First-principles data

Calculations on Pt2SSe3 [P2/m] with rev-vdW-DF2 yield a DOS within ~0.4 eV of E_F of 0.272 states/eV per atom.
Calculations on tetragonal MoNb2VSi8 [P4/mmm, No. 123] with DFT-LDA yield a DOS within ~0.4 eV of E_F of 0.310 states/eV per atom.
Calculations on trigonal GeGaSb3Te7 [P3m1, No. 156] with DFT (PBE) yield a DOS within ~0.4 eV of E_F of 0.273 states/eV per atom.
Calculations on trigonal Al5InN5Sb [P3m1, No. 156] (ε_biax = +2% in the (0001) plane) with PBE+D3(BJ) yield a DOS within ~0.4 eV of E_F of 0.134 states/eV per atom.
With r2SCAN meta-GGA, we obtain for monoclinic NiOs3Sb3As5 [Pm, No. 6] (same cell size and shape as Fe3NiSb3As5) (remark: doubtful: the average over energy may be far from the value at the Fermi level itself, and can even change the other way) a DOS within ~0.4 eV of E_F of 0.230 states/eV per atom.
Calculations on TaWMo2Si8 [I-4m2] (+3% biaxial strain in the (001) plane) with r2SCAN meta-GGA (remark: doubtful: the average over energy may be far from the value at the Fermi level itself, and can even change the other way) yield a DOS within ~0.4 eV of E_F of 0.242 states/eV per atom.
Calculations on tetragonal CrAgF3 [I4/mcm, No. 140] with DFT (PBEsol) yield a DOS within ~0.4 eV of E_F of 0.270 states/eV per atom, a spin polarisation in the vicinity of the Fermi level of 77.27 % and a maximum local spin moment of 2.993 Bohr magnetons.
Calculations on TiZr2TaSe8 [C2/m] (+1.5% biaxial strain in the (100) plane, other dimensions held) with PBE+D3(BJ) (remark: doubtful: the average over energy may be far from the value at the Fermi level itself, and can even change the other way) yield a DOS within ~0.4 eV of E_F of 0.357 states/eV per atom.